Calculated properties

When a Zn atom (bonded to 4 O; 3.02 Å from the defect) at interstitial H (charge -1; as a hydroxyl; nearest metals Ga at 2.4 Å, Ga at 2.5 Å, Ga at 2.5 Å, Ga at 2.7 Å and Ga at 2.9 Å) in amorphous Ga-Zn oxide (Ga:Zn = 5:1) is calculated with HSE06 on r2SCAN geometries (remark: such values missed their lab check; a learned potential made the glass; metals trap two of the electrons; includes a lasting rearrangement of the glass), the quadrupole coupling C_Q of ⁶⁷Zn is -14.3 MHz.
We ran HSE06 on r2SCAN geometries on a Zn atom (bonded to 4 O; 3.89 Å from the defect) at interstitial H (charge -1; as H on metal; nearest metals In at 1.9 Å, In at 1.9 Å, In at 2.5 Å, In at 3.1 Å and In at 3.4 Å) in a-In-Zn-O (cation ratio In:Zn = 2:1) (remark: such values missed their lab check; a learned potential made the glass; the structure isn't a minimum in HSE06; usually not the lowest form at this charge; includes a lasting rearrangement of the glass) and found that its quadrupole coupling C_Q of ⁶⁷Zn is -24.1 MHz.
We ran r²SCAN on a Zn atom (bonded to 3 O and 1 H; to 4 O without the defect; 1.84 Å from the defect) at an O vacancy holding one H (charge +1; as H on metal; the missing O was bonded to 1 Ga and 3 Zn; nearest metals Ga at 1.8 Å, Zn at 2.3 Å, Zn at 2.4 Å, Zn at 2.5 Å and Zn at 3.6 Å) in a-Ga-Zn-O (cation ratio Ga:Zn = 1:2) (remark: such values missed their lab check; a learned potential made the glass; the sign means little, as η is near 1) and found that its quadrupole coupling C_Q of ⁶⁷Zn is -26.0 MHz and its field-gradient asymmetry η is 0.99.
We ran LAK on r2SCAN geometries on a Zn atom (bonded to 4 O at 1.95 to 1.98 Å) in amorphous In-Zn oxide (In:Zn = 1:5) (defect-free, quenched sample 6) (remark: such values missed their lab check; a learned potential made the glass) and found that its quadrupole coupling C_Q of ⁶⁷Zn is 8.3 MHz.
We ran LAK on r2SCAN geometries on a Zn atom (bonded to 4 O; 3.23 Å from the defect) at interstitial H (charge +1; as a hydroxyl; nearest metals Zn at 2.5 Å, Zn at 2.5 Å, Zn at 2.6 Å, Zn at 2.8 Å and Zn at 2.9 Å) in amorphous Ga-Zn oxide (Ga:Zn = 1:5) (remark: such values missed their lab check; a learned potential made the glass; includes a lasting rearrangement of the glass) and found that its quadrupole coupling C_Q of ⁶⁷Zn is -14.9 MHz.
When a Zn atom (bonded to 4 O; 3.74 Å from the defect) at an O vacancy holding one H (charge -1; as H on metal; the missing O was bonded to 1 In, 1 Ga and 2 Zn; nearest metals Ga at 1.9 Å, Zn at 2.1 Å, In at 2.4 Å, Zn at 2.6 Å and In at 3.3 Å) in a-InGaZnO (In:Ga:Zn = 1:1:4) is calculated with r²SCAN (remark: such values missed their lab check; a learned potential made the glass; it may ionize in a larger cell; metals trap two of the electrons, and in HSE06 such forms are almost never as stable as charge +1), the quadrupole coupling C_Q of ⁶⁷Zn is 15.7 MHz and the field-gradient asymmetry η is 0.78.
We ran r²SCAN on a Zn atom (bonded to 4 O; 3.57 Å from the defect) at an O vacancy (charge 0; the missing O was bonded to 2 In and 2 Zn; nearest metals Zn at 1.4 Å, In at 1.8 Å, Zn at 1.9 Å, In at 2.5 Å and In at 3.5 Å) in a-InGaZnO (In:Ga:Zn = 2:1:3) (remark: such values missed their lab check; a learned potential made the glass) and found that its quadrupole coupling C_Q of ⁶⁷Zn is -18.6 MHz and its field-gradient asymmetry η is 0.46.
When a Zn atom (bonded to 4 O; to 5 O without the defect; 2.04 Å from the defect) at an O vacancy (charge +2; the missing O was bonded to 2 Ga and 1 Zn; nearest metals Ga at 1.9 Å, Zn at 2.0 Å, Ga at 2.7 Å, Ga at 3.3 Å and Zn at 3.4 Å) in a-Ga-Zn-O (cation ratio Ga:Zn = 1:1) is calculated with r²SCAN (remark: such values missed their lab check; a learned potential made the glass), the quadrupole coupling C_Q of ⁶⁷Zn is 39.4 MHz and the field-gradient asymmetry η is 0.67.
We ran LAK on r2SCAN geometries on a Zn atom (neighbours O at 1.95, 1.97 and 2.12 Å; H at 1.57 Å; nearest metal Zn at 2.79 Å; 1.57 Å from the defect) at interstitial H (charge -1; as H on metal; nearest metals Zn at 1.6 Å, Zn at 1.9 Å, Zn at 2.7 Å, Ga at 2.9 Å and Zn at 3.3 Å) in a-InGaZnO (In:Ga:Zn = 1:3:6) (remark: such values missed their lab check; a learned potential made the glass; usually not the lowest form at this charge; includes a lasting rearrangement of the glass) and found that its quadrupole coupling C_Q of ⁶⁷Zn is 28.8 MHz and its field-gradient asymmetry η is 0.67.
We ran LAK on r2SCAN geometries on a Zn atom (bonded to 4 O; 3.29 Å from the defect) at an O vacancy holding one H (charge +1; as H on metal; the missing O was bonded to 2 Ga and 1 Zn; nearest metals Ga at 1.7 Å, Zn at 2.1 Å, Ga at 2.8 Å, Zn at 2.9 Å and In at 3.4 Å) in a-InGaZnO (In:Ga:Zn = 2:1:2) (remark: such values missed their lab check; a learned potential made the glass; includes a lasting rearrangement of the glass) and found that its quadrupole coupling C_Q of ⁶⁷Zn is 28.6 MHz.
When a Zn atom (bonded to 3 O and 1 H; to 5 O without the defect; 1.67 Å from the defect) at an O vacancy holding one H (charge -1; as H on metal; the missing O was bonded to 1 In, 2 Ga and 1 Zn; nearest metals Ga at 1.7 Å, Zn at 2.1 Å, In at 2.3 Å, Ga at 2.6 Å and Ga at 3.4 Å) in a-InGaZnO (In:Ga:Zn = 1:4:1) is calculated with r²SCAN (remark: such values missed their lab check; a learned potential made the glass; metals trap two of the electrons, and in HSE06 such forms are almost never as stable as charge +1; includes a lasting rearrangement of the glass), the quadrupole coupling C_Q of ⁶⁷Zn is 25.5 MHz and the field-gradient asymmetry η is 0.86.
We ran LAK on r2SCAN geometries on a Zn atom (bonded to 4 O at 1.93 to 2.02 Å) in a-InGaZnO (In:Ga:Zn = 1:2:1) (defect-free, quenched sample 6) (remark: such values missed their lab check; a learned potential made the glass) and found that its quadrupole coupling C_Q of ⁶⁷Zn is -13.7 MHz.